DFT results

C6H4Br2ClN [P2_1/c] / r2SCAN+rVV10 / number of 4p electrons per bromine atom in filled states: 5.0 / DOS-weighted average of E − E_VBM over occupied Br 4p states: -3.13 eV / number of 3p electrons per chlorine atom in filled states: 5.1 / DOS-weighted average of E − E_VBM over occupied Cl 3p states: -3.78 eV
Al2Se3 [Imm2] / r2SCAN+rVV10 / number of 3p electrons per aluminum atom in filled states: 1.6 / number of 4p electrons per selenium atom in filled states: 4.6 / DOS-weighted average of E − E_VBM over occupied Se 4p states: -3.15 eV
Ti5MnSn3 [P6_3/mcm] / r2SCAN / number of 3d electrons per titanium atom in filled states: 3.0 / normalized first moment of the occupied Ti 3d projected density of states about EF: -1.43 eV / number of 3d electrons per manganese atom in filled states: 5.9 / normalized first moment of the occupied Mn 3d projected density of states about EF: -1.84 eV / number of 5s electrons per tin atom in filled states: 1.4 / normalized first moment of the occupied Sn 5s projected density of states about EF: -7.95 eV
Tl3Y3HfTe8 [R-3m] / r2SCAN+rVV10 / number of 6s electrons per thallium atom in filled states: 1.9 / DOS-weighted average of E − E_VBM over occupied Tl 6s states: -5.31 eV / number of 6p electrons per thallium atom in filled states: 1.0 / number of 4d electrons per yttrium atom in filled states: 1.9 / number of 5d electrons per hafnium atom in filled states: 2.6 / number of 5s electrons per tellurium atom in filled states: 1.7
Mn3Rh4Sn [I4/mmm] / r2SCAN / number of 3d electrons per manganese atom in filled states: 5.5 / normalized first moment of the occupied Mn 3d projected density of states about EF: -2.55 eV / number of 4d electrons per rhodium atom in filled states: 8.5 / normalized first moment of the occupied Rh 4d projected density of states about EF: -2.39 eV / number of 5s electrons per tin atom in filled states: 1.3 / normalized first moment of the occupied Sn 5s projected density of states about EF: -8.41 eV
NpI3Cl [Cmcm] / r2SCAN+rVV10 / number of 6d electrons per neptunium atom in filled states: 2.2 / number of 5f electrons per neptunium atom in filled states: 4.0 / DOS-weighted average of E − E_VBM over occupied Np 5f states: -0.91 eV / number of 5p electrons per iodine atom in filled states: 5.1 / DOS-weighted average of E − E_VBM over occupied I 5p states: -1.55 eV / number of 3p electrons per chlorine atom in filled states: 5.2
Hf3Si2 [P4/mbm] / r2SCAN / number of 5d electrons per hafnium atom in filled states: 3.2 / normalized first moment of the occupied Hf 5d projected density of states about EF: -2.02 eV / number of 3p electrons per silicon atom in filled states: 3.0 / normalized first moment of the occupied Si 3p projected density of states about EF: -3.30 eV
Hf7N8 [P-1] / r2SCAN / number of 5d electrons per hafnium atom in filled states: 2.2 / normalized first moment of the occupied Hf 5d projected density of states about EF: -4.74 eV / number of 2p electrons per nitrogen atom in filled states: 4.1 / normalized first moment of the occupied N 2p projected density of states about EF: -5.07 eV
BaAg2SnTe3S [P1] / r2SCAN+rVV10 / number of 4d electrons per silver atom in filled states: 9.9 / DOS-weighted average of E − E_VBM over occupied Ag 4d states: -4.27 eV / number of 5p electrons per barium atom in filled states: 6.0 / DOS-weighted average of E − E_VBM over occupied Ba 5p states: -13.90 eV / number of 5s electrons per tin atom in filled states: 1.3 / DOS-weighted average of E − E_VBM over occupied Sn 5s states: -8.70 eV
MgCu4Zn8 [I4/m] / r2SCAN / number of 3d electrons per copper atom in filled states: 9.8 / normalized first moment of the occupied Cu 3d projected density of states about EF: -3.57 eV / number of 3d electrons per zinc atom in filled states: 10 / normalized first moment of the occupied Zn 3d projected density of states about EF: -7.92 eV
Ag8Zn2Al [C2/m] / r2SCAN / number of 4d electrons per silver atom in filled states: 9.8 / normalized first moment of the occupied Ag 4d projected density of states about EF: -5.14 eV / number of 3d electrons per zinc atom in filled states: 10 / normalized first moment of the occupied Zn 3d projected density of states about EF: -7.73 eV / number of 3p electrons per aluminum atom in filled states: 2.7 / normalized first moment of the occupied Al 3p projected density of states about EF: -3.46 eV
YCr2MoO6 [R3] / r2SCAN+U / number of 4d electrons per yttrium atom in filled states: 1.2 / DOS-weighted average of E − E_VBM over occupied Y 4d states: -4.28 eV / number of 3d electrons per chromium atom in filled states: 4.1 / DOS-weighted average of E − E_VBM over occupied Cr 3d states: -2.65 eV / number of 4d electrons per molybdenum atom in filled states: 4.1 / DOS-weighted average of E − E_VBM over occupied Mo 4d states: -2.51 eV
BaPt(PO4)2 [C2/m] / r2SCAN / number of 5p electrons per barium atom in filled states: 6.0 / DOS-weighted average of E − E_VBM over occupied Ba 5p states: -11.05 eV / number of 5d electrons per platinum atom in filled states: 7.6 / DOS-weighted average of E − E_VBM over occupied Pt 5d states: -3.88 eV / number of 3p electrons per phosphorus atom in filled states: 1.1 / DOS-weighted average of E − E_VBM over occupied P 3p states: -5.86 eV
Cs3HgI3 [R-3] / r2SCAN+rVV10 / number of 5p electrons per cesium atom in filled states: 6.0 / DOS-weighted average of E − E_VBM over occupied Cs 5p states: -7.17 eV / number of 5d electrons per mercury atom in filled states: 10 / DOS-weighted average of E − E_VBM over occupied Hg 5d states: -4.65 eV / number of 5p electrons per iodine atom in filled states: 5.8 / DOS-weighted average of E − E_VBM over occupied I 5p states: -0.56 eV
MgTi2Ir3 [P4/mmm] / r2SCAN / number of 3d electrons per titanium atom in filled states: 2.8 / normalized first moment of the occupied Ti 3d projected density of states about EF: -3.34 eV / number of 5d electrons per iridium atom in filled states: 8.1 / normalized first moment of the occupied Ir 5d projected density of states about EF: -3.50 eV
Y2Be2FeSi2O10 [P2_1/c] / r2SCAN+U / number of 2p electrons per oxygen atom in filled states: 5.1 / DOS-weighted average of E − E_VBM over occupied O 2p states: -4.18 eV
ScMg2Ir2 [Cmmm] / r2SCAN / number of 3d electrons per scandium atom in filled states: 1.9 / normalized first moment of the occupied Sc 3d projected density of states about EF: -2.54 eV / number of 5d electrons per iridium atom in filled states: 8.4 / normalized first moment of the occupied Ir 5d projected density of states about EF: -2.40 eV
C8H8N6O12 [P-1] / r2SCAN+rVV10 / number of 2p electrons per carbon atom in filled states: 2.3 / DOS-weighted average of E − E_VBM over occupied C 2p states: -4.83 eV / number of 1s electrons per hydrogen atom in filled states: 0.7 / DOS-weighted average of E − E_VBM over occupied H 1s states: -4.21 eV / number of 2p electrons per oxygen atom in filled states: 4.3 / DOS-weighted average of E − E_VBM over occupied O 2p states: -3.57 eV
CsMgAsO4 [R-3] / r2SCAN / number of 2p electrons per oxygen atom in filled states: 5.2 / DOS-weighted average of E − E_VBM over occupied O 2p states: -1.80 eV
ScZr2Zn2 [Cmcm] / r2SCAN / number of 3d electrons per scandium atom in filled states: 2.0 / normalized first moment of the occupied Sc 3d projected density of states about EF: -1.55 eV / number of 4d electrons per zirconium atom in filled states: 3.4 / normalized first moment of the occupied Zr 4d projected density of states about EF: -1.56 eV / number of 3d electrons per zinc atom in filled states: 9.9 / normalized first moment of the occupied Zn 3d projected density of states about EF: -7.29 eV
C6H5AlO6P2 [P2_1/c] / r2SCAN+rVV10 / number of 3p electrons per phosphorus atom in filled states: 1.3 / DOS-weighted average of E − E_VBM over occupied P 3p states: -5.66 eV / number of 2p electrons per oxygen atom in filled states: 5.1 / DOS-weighted average of E − E_VBM over occupied O 2p states: -3.28 eV
Pb6Se5 [C2/m] / r2SCAN+rVV10 / number of 6s electrons per lead atom in filled states: 1.9 / normalized first moment of the occupied Pb 6s projected density of states about EF: -8.35 eV / number of 6p electrons per lead atom in filled states: 1.7 / number of 4p electrons per selenium atom in filled states: 4.5 / normalized first moment of the occupied Se 4p projected density of states about EF: -3.27 eV
HfV2Fe9 [R-3m] / r2SCAN / number of 5d electrons per hafnium atom in filled states: 3.1 / normalized first moment of the occupied Hf 5d projected density of states about EF: -2.70 eV / number of 3d electrons per vanadium atom in filled states: 3.8 / normalized first moment of the occupied V 3d projected density of states about EF: -2.03 eV / number of 3d electrons per iron atom in filled states: 6.8 / normalized first moment of the occupied Fe 3d projected density of states about EF: -2.71 eV
PrB2C2 [P4/mbm] / r2SCAN / number of 5d electrons per praseodymium atom in filled states: 1.8 / normalized first moment of the occupied Pr 5d projected density of states about EF: -4.00 eV / number of 2p electrons per boron atom in filled states: 2.2 / number of 2p electrons per carbon atom in filled states: 3.3 / normalized first moment of the occupied C 2p projected density of states about EF: -5.13 eV
La3Fe2C6 [P2_1/m] / r2SCAN / number of 2p electrons per carbon atom in filled states: 3.1 / normalized first moment of the occupied C 2p projected density of states about EF: -4.87 eV
MgPdIn3 [P21/c] / r2SCAN / number of 4d electrons per palladium atom in filled states: 9.4 / normalized first moment of the occupied Pd 4d projected density of states about EF: -3.47 eV / number of 5s electrons per indium atom in filled states: 1.3 / normalized first moment of the occupied In 5s projected density of states about EF: -5.26 eV / number of 5p electrons per indium atom in filled states: 2.1 / normalized first moment of the occupied In 5p projected density of states about EF: -3.36 eV
SrAuSn [P-6m2] / r2SCAN / number of 5d electrons per gold atom in filled states: 9.7 / normalized first moment of the occupied Au 5d projected density of states about EF: -4.66 eV / number of 5s electrons per tin atom in filled states: 1.7 / normalized first moment of the occupied Sn 5s projected density of states about EF: -7.35 eV / number of 5p electrons per tin atom in filled states: 3.5 / normalized first moment of the occupied Sn 5p projected density of states about EF: -2.20 eV
BaIr2PdGa4 [R-3m] / r2SCAN / number of 5p electrons per barium atom in filled states: 5.9 / normalized first moment of the occupied Ba 5p projected density of states about EF: -13.60 eV / number of 5d electrons per iridium atom in filled states: 8.1 / normalized first moment of the occupied Ir 5d projected density of states about EF: -2.71 eV / number of 4d electrons per palladium atom in filled states: 9.2 / normalized first moment of the occupied Pd 4d projected density of states about EF: -3.89 eV
Ca3Rh2Sn7 [Cmmm] / r2SCAN / number of 4d electrons per rhodium atom in filled states: 8.6 / normalized first moment of the occupied Rh 4d projected density of states about EF: -2.64 eV / number of 5s electrons per tin atom in filled states: 1.5 / normalized first moment of the occupied Sn 5s projected density of states about EF: -7.40 eV / number of 5p electrons per tin atom in filled states: 2.9 / normalized first moment of the occupied Sn 5p projected density of states about EF: -2.84 eV
CsYbCoO3 [Cmcm] / r2SCAN+U / number of 3d electrons per cobalt atom in filled states: 7.2 / DOS-weighted average of E − E_VBM over occupied Co 3d states: -3.35 eV / number of 2p electrons per oxygen atom in filled states: 5.1 / DOS-weighted average of E − E_VBM over occupied O 2p states: -2.83 eV
ZnMnAlS4 [Imma] / r2SCAN / number of 3d electrons per zinc atom in filled states: 10 / normalized first moment of the occupied Zn 3d projected density of states about EF: -7.35 eV / number of 3d electrons per manganese atom in filled states: 5.2 / normalized first moment of the occupied Mn 3d projected density of states about EF: -3.68 eV / number of 3p electrons per aluminum atom in filled states: 1.7 / number of 3p electrons per sulfur atom in filled states: 4.9
Ta2NbGe [Cmcm] / r2SCAN / number of 4p electrons per germanium atom in filled states: 3.0 / normalized first moment of the occupied Ge 4p projected density of states about EF: -3.74 eV